First-principles data

- protolysis of cyclopentadienyl(nitrosyl)nickel by HCl in the gas phase, giving NiCl(NO) and cyclopentadiene: transition-state theory with Eckart tunneling on r2SCAN-D4//ωB97X-D3(BJ) (remark: the same calculation in ωB97M-V missed its lab check on rates; spin-contaminated; part of the path wasn't followed, so the barrier may be higher; a lower saddle may exist) log10 of the rate constant in cm³ molecule⁻¹ s⁻¹ (100 °C, high-pressure limit) -22.8, log10 of the rate constant in cm³ molecule⁻¹ s⁻¹ (200 °C, high-pressure limit) -20.4, log10 of the rate constant in cm³ molecule⁻¹ s⁻¹ (300 °C, high-pressure limit) -18.8, log10 of the rate constant in cm³ molecule⁻¹ s⁻¹ (400 °C, high-pressure limit) -17.7
- gas-phase abstraction from IrH(CO)4 by NH2 to form Ir(CO)4 and NH3: transition-state theory with Eckart tunneling on PW6B95-D3(BJ)//ωB97X-D3(BJ) (remark: not checked against measurements; overstated, as the saddle lies below the reactants; strong spin-orbit coupling is left out) log10 of the rate constant in cm³ molecule⁻¹ s⁻¹ (100 °C, high-pressure limit) -12.6, log10 of the rate constant in cm³ molecule⁻¹ s⁻¹ (200 °C, high-pressure limit) -12.6, log10 of the rate constant in cm³ molecule⁻¹ s⁻¹ (300 °C, high-pressure limit) -12.6, log10 of the rate constant in cm³ molecule⁻¹ s⁻¹ (400 °C, high-pressure limit) -12.6
- the gas-phase protolysis Ta(CH3)(NH2)2Cl2 + NH3 → Ta(NH2)3Cl2 + CH4: transition-state theory with Eckart tunneling on r2SCAN-D4//ωB97X-D3(BJ) (remark: the same calculation in ωB97M-V missed its lab check on rates) log10 of the rate constant in cm³ molecule⁻¹ s⁻¹ (100 °C, high-pressure limit) -18.4, log10 of the rate constant in cm³ molecule⁻¹ s⁻¹ (200 °C, high-pressure limit) -17.6, log10 of the rate constant in cm³ molecule⁻¹ s⁻¹ (300 °C, high-pressure limit) -17.1, log10 of the rate constant in cm³ molecule⁻¹ s⁻¹ (400 °C, high-pressure limit) -16.7
- gas-phase silylation SiH(N(CH3)2)3 + Si2H6 → CH3N(CH3)SiH(SiH3)N(CH3)CH3 + SiH3N(CH3)2: transition-state theory with Eckart tunneling on PW6B95-D3(BJ)//ωB97X-D3(BJ) (remark: not checked against measurements) log10 of the rate constant in cm³ molecule⁻¹ s⁻¹ (100 °C, high-pressure limit) -38.2, log10 of the rate constant in cm³ molecule⁻¹ s⁻¹ (200 °C, high-pressure limit) -33.5, log10 of the rate constant in cm³ molecule⁻¹ s⁻¹ (300 °C, high-pressure limit) -30.5, log10 of the rate constant in cm³ molecule⁻¹ s⁻¹ (400 °C, high-pressure limit) -28.3